Relaxed structures from a DFT study of a Ge vacancy near the interface of SiO2 on Si0.5Ge0.5(001) strained to Si

They can include metastable forms and reference structures, such as a clean host or a free molecule. Learned potentials proposed many of the starting structures, and made any amorphous part.

A periodic cell (Ge87H12O138Si178, charge -2), relaxed in HSE06:
415
Lattice="10.8886 10.8886 0 -10.8886 10.8886 0 0.5626 0.159 30.5215" pbc="T T T"
O -8.015 8.161 0.148
O 2.876 8.156 0.158
O -2.506 2.671 0.279
O -2.509 13.557 0.274
Si 1.711 7.077 0.615
Si -6.939 9.315 0.644
Si -6.469 15.047 0.641
Si 4.421 15.056 0.629
Si 1.711 17.968 0.607
Si 3.948 9.313 0.656
Si -9.545 12.107 0.714
Si 1.334 12.107 0.71
Si -3.365 7.343 0.79
Si -1.729 9.108 0.763
Si -3.594 12.421 0.776
Si 7.298 12.428 0.793
Si -3.362 18.238 0.799
Si -1.724 20.007 0.775
Si -1.432 3.78 0.867
Si -1.438 14.666 0.867
Si 2.832 5.403 1.896
Si 2.836 16.298 1.892
Si -2.559 5.494 2.031
Ge -5.251 8.225 1.96
Ge 0.148 8.227 1.984
Ge 5.638 8.225 1.969
Si -8.063 10.866 2.028
Si 2.815 10.866 2.028
Si -2.561 16.381 2.034
Ge 0.155 19.114 1.988
Si -2.587 10.822 2.136
Ge -5.164 13.674 2.056
Ge 5.721 13.686 2.058
Ge 0.13 2.62 2.18
Si 8.31 10.83 2.155
Ge 0.126 13.51 2.179
Ge -6.661 6.777 3.341
Ge 4.224 6.77 3.342
Si 1.557 4.073 3.402
Ge -6.659 12.274 3.383
Ge 4.22 12.282 3.377
Si 1.558 14.966 3.396
Si -3.864 4.158 3.487
Ge -1.162 6.796 3.458
Si -9.376 9.544 3.454
Si 1.5 9.545 3.452
Si -3.991 9.553 3.495
Si 6.899 9.556 3.502
Si -3.863 15.037 3.487
Ge -1.157 17.68 3.459
Ge -1.25 12.159 3.581
Ge 9.654 12.169 3.6
Si -7.989 8.185 4.785
Si -2.569 8.202 4.823
Si 2.884 8.177 4.774
Si -7.987 13.653 4.816
Si 2.895 13.658 4.816
Si -2.568 19.084 4.821
Si -2.557 2.781 4.883
Ge -5.304 5.447 4.86
Ge 0.198 5.393 4.86
Ge 0.163 10.81 4.95
Ge -5.328 10.903 4.888
Ge 5.547 10.905 4.883
Si -2.558 13.655 4.879
Ge -5.311 16.32 4.855
Ge 0.201 16.278 4.865
Ge 0.187 21.7 4.96
Ge 1.579 6.809 6.241
Si 4.163 9.524 6.232
Si 4.21 14.986 6.249
Ge -3.893 17.705 6.249
Ge 1.591 17.7 6.237
Si -1.213 4.095 6.279
Ge -3.891 6.835 6.263
Si -6.697 9.525 6.252
Si -1.265 9.498 6.298
Ge -9.29 12.261 6.275
Ge -3.901 12.277 6.281
Ge 1.559 12.273 6.254
Ge 6.977 12.288 6.267
Si -6.677 14.971 6.256
Si -1.204 14.957 6.272
Si -1.255 20.383 6.288
Ge 5.577 8.211 7.638
Si -2.559 16.294 7.647
Ge 0.163 2.741 7.665
Si -2.548 5.447 7.674
Si 2.886 5.416 7.662
Ge -5.275 8.24 7.682
Ge 0.158 8.173 7.663
Si -7.967 10.868 7.701
Si -2.566 10.877 7.691
Si 2.855 10.857 7.657
Si 8.304 10.866 7.66
Ge 0.162 13.629 7.697
Ge -5.284 13.665 7.681
Ge 5.598 13.674 7.671
Si 2.899 16.321 7.67
Ge 0.168 19.064 7.655
Ge 4.189 12.268 9.032
Si -3.884 4.112 9.067
Si 1.554 4.065 9.052
Ge -1.231 6.834 9.116
Ge 4.21 6.811 9.075
Si 1.506 9.54 9.067
Si 6.954 9.544 9.053
Si -3.891 9.565 9.118
Ge -6.597 12.242 9.122
Ge -1.235 12.245 9.129
Ge 9.642 12.248 9.077
Si -3.871 14.968 9.08
Si 1.567 14.981 9.061
Ge -1.213 17.661 9.052
Ge 4.229 17.719 9.084
Si 1.546 20.42 9.056
Si 8.294 8.164 10.4
Ge 5.556 10.889 10.448
Ge 0.163 5.377 10.457
Si -7.996 8.242 10.482
Si 2.843 8.203 10.458
Si -2.516 8.293 10.534
Ge 0.154 10.836 10.541
Si -7.999 13.626 10.454
Si 2.889 13.645 10.465
Si 8.303 13.648 10.486
Si -2.566 13.66 10.537
Ge -5.271 16.3 10.466
Ge 0.173 16.28 10.474
Ge 5.649 16.343 10.49
Ge 0.152 21.732 10.47
Ge -5.149 10.947 10.614
Si 4.219 4.066 11.849
Si 9.599 9.489 11.799
Si 4.149 9.579 11.846
Si 4.237 14.991 11.847
Si -1.228 4.075 11.885
Ge 1.546 6.76 11.862
Ge -3.849 6.86 11.894
Si -6.663 9.609 11.874
Ge -9.315 12.229 11.862
Ge 1.518 12.325 11.885
Ge 6.912 12.288 11.882
Si -1.153 14.931 11.906
Ge -3.879 17.688 11.875
Ge 1.572 17.685 11.851
Si -1.319 9.681 12.05
Ge -3.699 12.277 12.166
Ge 0.068 8.117 13.186
Ge 5.563 8.239 13.18
Ge -5.22 8.336 13.239
Si 8.229 10.799 13.171
Ge 0.063 19.011 13.193
Ge 0.18 2.72 13.251
Si -2.545 5.42 13.298
Si 2.932 5.402 13.262
Si -8.01 10.881 13.34
Si 2.826 10.895 13.283
Si -2.548 16.262 13.259
Si 2.927 16.306 13.256
Ge -0.058 13.395 13.398
Ge -5.349 13.679 13.352
Ge 5.54 13.682 13.361
Si -2.155 11.227 13.944
Si 1.423 9.466 14.539
Ge 9.613 12.131 14.501
Si 1.523 14.89 14.502
Si 1.598 4.059 14.637
Ge 4.256 6.862 14.639
Si 6.902 9.528 14.645
Ge 4.296 17.777 14.602
Si 1.463 20.317 14.551
Si -3.878 9.657 14.714
Si -3.889 14.983 14.702
Si 7.007 15.021 14.726
Ge -1.27 17.66 14.712
Ge -1.261 6.798 14.764
Ge -6.717 12.279 14.838
Ge 4.138 12.264 14.783
Si -0.316 10.658 15.526
Si -2.586 13.224 15.557
Si 8.367 13.539 15.95
Si 0.052 21.597 15.856
Si 2.768 8.196 15.966
Ge 0.199 16.2 15.969
Si 2.767 18.995 15.968
Ge 0.241 5.378 16.051
Ge -5.154 5.641 16.11
Ge 5.838 5.694 16.101
Si -2.735 8.161 16.106
Si 8.244 8.219 16.054
Ge 5.607 10.884 16.141
Si 2.884 13.817 16.126
Si 3.011 2.989 16.221
Ge -5.338 10.833 16.222
O 0.475 11.931 16.194
O 1.07 0.867 16.595
Si -1.065 14.436 16.907
Si -0.814 3.611 17.215
Si 4.233 4.608 17.342
Si 3.972 9.614 17.346
Si -1.541 9.707 17.289
Si 9.421 9.731 17.332
Si -3.6 12.054 17.324
Si 4.134 15.377 17.311
Si 1.76 17.367 17.337
Si 1.819 6.571 17.365
Si -6.994 9.554 17.387
Si 7.309 12.036 17.39
Si 0.502 12.874 17.509
O 2.069 13.318 17.502
Si 0.791 2.006 17.708
O 2.28 2.656 17.711
Ge -4.051 7.109 17.775
Ge 6.933 7.175 17.77
O 3.07 5.647 17.885
O -2.528 10.908 17.855
O 8.409 10.915 17.883
O 2.982 16.414 17.882
H 3.066 10.589 18.019
H -7.922 10.478 18.095
H -1.796 14.94 18.079
H -1.248 4.015 18.565
O -0.878 8.969 18.612
O -4.01 12.97 18.621
O 4.962 14.77 18.585
O -5.877 14.88 18.638
O 1.071 7.162 18.686
O 6.803 12.867 18.704
O 1.072 18.039 18.655
O -0.91 19.816 18.654
Si -5.614 8.515 18.901
Si 5.332 8.556 18.875
O 0.149 12.063 18.879
O 0.315 1.239 19.054
Si 6.288 14.258 19.344
O -3.385 4.449 19.399
O -1.355 6.429 19.424
Si -0.292 7.666 19.375
Si -4.562 14.289 19.355
Si -0.261 18.531 19.402
O -3.374 15.387 19.519
O -1.299 17.279 19.482
Si -2.927 6.006 19.626
O -5.004 9.806 19.745
O 5.941 9.835 19.736
Si -2.886 16.932 19.673
O 4.746 7.536 20.034
O -6.157 7.494 20.08
Si -0.018 12.118 20.478
Si 0.033 1.242 20.633
O -5.046 13.895 20.834
O 0.113 8.133 20.874
O 5.821 13.979 20.854
O 0.177 19.029 20.881
O -1.578 12.098 20.965
O 9.336 12.065 21.011
O 0.688 13.473 20.993
O 0.663 10.775 21.102
O 0.661 2.601 21.205
O -3.159 6.286 21.23
Si -5.271 10.377 21.235
Si 5.647 10.391 21.226
O -10.184 10.778 21.238
O -6.286 11.628 21.324
O 4.65 11.655 21.29
O -3.128 17.273 21.265
O 3.244 13.826 21.506
O -7.633 13.85 21.506
Si 4.563 7.667 21.635
Si -6.323 7.644 21.68
Si -6.185 13.195 21.717
Si 4.706 13.213 21.718
Si 0.023 9.454 21.79
O -3.866 10.897 21.819
Si 0.055 20.314 21.846
O 1.59 4.962 21.915
O 7.045 10.876 21.853
O 1.582 15.829 21.861
O 3.038 7.269 21.989
Si 1.74 14.2 21.968
O 3.041 18.133 22.037
Si 1.789 3.345 22.073
O -5.945 9.169 22.092
O 4.941 9.188 22.061
O -1.548 9.734 22.078
O 9.364 9.695 22.111
Si 8.602 11.121 22.112
Si -2.309 11.158 22.072
O -5.356 6.658 22.513
O 5.514 6.667 22.466
Si -3.856 6.09 22.677
Si -3.874 17.01 22.678
Si 2.317 6.088 22.817
Si 2.304 16.924 22.808
O -3.893 4.535 23.147
O -3.905 15.443 23.113
O 0.774 9.199 23.193
O -5.68 13.413 23.244
O 5.208 13.402 23.248
O 0.79 20.021 23.247
O -2.163 11.841 23.524
O 1.401 13.663 23.455
O 1.55 2.827 23.581
O 3.448 5.27 23.632
O 8.749 11.808 23.561
O 3.433 16.093 23.614
O 1.314 6.734 23.898
O -3.127 6.935 23.856
O 1.289 17.538 23.901
O -3.211 17.838 23.905
Si -4.687 14.385 24.07
Si 6.199 14.367 24.087
H 1.841 14.052 24.213
H 1.996 3.251 24.318
Si 0.67 8.129 24.393
Si 0.649 18.926 24.419
O -0.891 18.653 24.732
O -0.856 7.836 24.759
O -3.682 13.45 24.918
O 7.203 13.427 24.931
Si -2.792 12.102 24.977
Si 8.105 12.089 25.003
O -5.553 15.239 25.14
O 5.321 15.217 25.149
Si 3.91 15.987 25.139
Si 3.927 5.123 25.151
Si -2.271 7.24 25.192
Si -2.308 18.109 25.215
O -3.686 10.812 25.429
O 7.212 10.802 25.458
O 1.411 8.706 25.691
O 1.355 19.468 25.75
O 2.759 4.221 25.83
O 4.08 6.572 25.829
O 2.738 15.101 25.826
O 4.067 17.451 25.794
O -2.078 5.849 26.016
O -1.556 12.354 25.99
O 9.337 12.356 26.014
O -2.121 16.714 26.03
O -2.943 8.365 26.154
O 7.959 8.361 26.193
O -5.45 8.835 26.206
O 5.448 8.841 26.239
H -8.09 10.576 26.319
Si -4.006 9.561 26.416
Si 6.895 9.557 26.45
H 2.865 10.639 26.408
O 0.795 2.677 26.676
O 0.786 13.555 26.672
Si -6.34 7.653 26.89
Si 4.553 7.665 26.922
Si -8.762 9.409 26.901
Si 2.156 9.457 26.91
Si -0.706 2.241 27.143
Si 2.065 3.564 27.13
Si -0.719 13.12 27.132
Si 2.057 14.441 27.128
O -1.485 3.63 27.483
Si -1.867 5.212 27.49
O -7.645 8.383 27.515
O 3.237 8.393 27.525
O -1.499 14.504 27.485
Si -1.88 16.086 27.501
O -7.72 13.52 27.842
O 3.169 13.511 27.835
O -3.974 10.178 27.92
O 5.348 15.04 27.916
O -5.546 15.054 27.924
O -5.477 6.83 27.996
O 5.416 6.844 28.03
O 1.073 9.935 28.016
O 6.93 10.177 27.951
O 1.073 20.816 28.018
O 1.647 4.761 28.114
O 1.644 15.633 28.121
O -0.659 6.042 28.209
O -0.659 16.918 28.198
O -3.251 5.392 28.296
O -0.544 12.053 28.344
O -5.472 12.358 28.282
O 5.417 12.352 28.295
O -3.251 16.273 28.328
O 10.366 12.064 28.357
Si -6.276 13.734 28.532
Si 4.609 13.729 28.531
Si 6.055 16.349 28.581
Si -4.834 16.355 28.604
Si -4.704 11.125 29.013
Si 6.186 11.125 29.033
Si 0.614 5.531 29.083
Si 0.143 10.757 29.056
Si 11.043 10.759 29.061
Si 0.611 16.415 29.08
O -0.951 9.748 29.704
O 9.943 9.761 29.716
O 1.448 6.708 29.806
O -5.765 10.222 29.837
O 5.122 10.22 29.85
O 1.445 17.595 29.8
H -3.093 7.256 29.882
H -3.089 18.155 29.89
O -3.61 11.798 29.983
O 7.276 11.798 30.007
O 0.028 4.48 30.142
O -6.444 14.061 30.107
O 4.435 14.068 30.103
O 0.02 15.373 30.145
O 5.793 5.395 30.205
O 5.796 16.284 30.185
H 2.518 2.288 30.272
O -9.867 11.225 30.334
O 0.997 11.233 30.334
H 2.515 13.167 30.265
